Simulation summary

Pb<sub>2</sub>LaNbO<sub>6</sub> (Pmm2) was studied in vdW-DF-cx, where its mean electron mass equals 0.42 electron masses. Within r2SCAN meta-GGA, ordered Ba<sub>0.5</sub>Sr<sub>0.5</sub>Cd<sub>2</sub>As<sub>2</sub> (P-3m1) (2 GPa) is found to have a change in volume of -3.527 %. Within GGA-PBE, Ti6Co8Ni8Ge7 (Fm-3m) is found to have an energy of formation of -0.43 eV per atom. Ca<sub>2</sub>AlTaO<sub>6</sub> (I4/m) was studied in GGA-PBEsol, where its energy of formation equals -3.17 eV per atom.